{"formula": "wurtzite AlAs", "case": "ε = +2.4% along [0001], all other strain components zero", "xc": "RS-DDH", "calculated bandgap energy [eV]": 2.16, "lab value": "unstrained AlAs (F-43m): band gap = 2.2 eV (298 K)"}
{"formula": "Y2In3Ga3N8", "sg": "P3m1", "case": "same cell size and shape as Sc2In3Ga3N8", "xc": "DFT-HSE06", "calculated bandgap energy [eV]": 1.84}
{"formula": "InN", "sg": "F-43m", "case": "+2% uniaxial strain along [110]", "xc": "WC", "calculated bandgap energy [eV]": 0.00, "lab value": "unstrained InN (zincblende, F-43m): band gap = 0.61 eV (direct)"}
{"formula": "AlB3As4", "sg": "R3m", "case": "at 16 GPa", "xc": "DFT (LDA)", "calculated bandgap energy [eV]": 0.00}
{"formula": "SrP3", "sg": "C2/m", "xc": "r2SCANh", "calculated bandgap energy [eV]": 1.24}
{"formula": "Cs2PuCl6", "sg": "P-3m1", "xc": "DFT-r2SCAN", "calculated bandgap energy [eV]": 1.15}
{"formula": "Zn2Pb3Te5", "sg": "I-4m2", "case": "on the lattice of Zn2Hg3Te5", "xc": "B3PW91", "remark": "doubtful", "calculated bandgap energy [eV]": 0.86}
{"formula": "wurtzite CdO", "sg": "P63mc", "case": "+3% biaxial strain in the (10-10) plane", "xc": "DFT-HSE06", "calculated bandgap energy [eV]": 1.03, "lab value": "unstrained CdO (rocksalt, Fm-3m): band gap = 0.84 eV (300 K, indirect)"}
{"formula": "C2FNO", "sg": "P-1", "xc": "HSE06+D3", "calculated bandgap energy [eV]": 6.06}
{"formula": "Ti6SeO5", "sg": "P-62m", "case": "-1% (10-10) biaxial strain", "xc": "DFT-PBEsol", "calculated bandgap energy [eV]": 0.00}
{"formula": "Ni2CuAl3", "sg": "P-3m1", "xc": "TM", "calculated bandgap energy [eV]": 0.00}
{"formula": "Na2SiSeO6", "sg": "R3", "xc": "r2SCAN+D4", "calculated bandgap energy [eV]": 3.69}
{"formula": "La4S2TeSeH4", "sg": "C2/m", "xc": "DFT-HSE06", "calculated bandgap energy [eV]": 2.73}
{"formula": "YZrAl", "sg": "P4/nmm", "xc": "DFT-HSE06", "calculated bandgap energy [eV]": 0.00}
{"formula": "BeZnTeS", "sg": "Cm", "xc": "B1WC", "calculated bandgap energy [eV]": 2.62}
{"formula": "NiSnTe2", "sg": "R-3m", "xc": "DFT (LDA)", "calculated bandgap energy [eV]": 0.00}
{"formula": "MgTlInSnS4", "sg": "I222", "xc": "r2SCAN+rVV10", "calculated bandgap energy [eV]": 0.60}
{"formula": "HgTl2PbCl4", "sg": "C2/m", "case": "-1% biaxial strain in the (100) plane", "xc": "GW (G0W0@HSE06)", "calculated bandgap energy [eV]": 3.27}
{"formula": "zinc-blende CdSe", "sg": "F-43m", "xc": "DFT-HSE06", "calculated bandgap energy [eV]": 1.50, "lab value": "band gap = 1.7 eV (zincblende, 300 K)"}
{"formula": "In2Sb2SeSTe4", "sg": "Cm", "xc": "rVV10", "remark": "doubtful: the gap is so narrow that the bands may be crossed or inverted", "calculated bandgap energy [eV]": 0.07}
{"formula": "Ta10VMo", "sg": "C2/m", "xc": "vdW-DF3-opt1", "calculated bandgap energy [eV]": 0.00}
{"formula": "HgZnTe2", "sg": "P-4m2", "xc": "DFT-HSE06", "calculated bandgap energy [eV]": 0.90}
{"formula": "SrLaNO", "sg": "R3m", "xc": "DFT-HSE06", "calculated bandgap energy [eV]": 2.68}
{"formula": "GaAl5N6", "sg": "P3m1", "xc": "DD-RSH-CAM", "calculated bandgap energy [eV]": 4.94}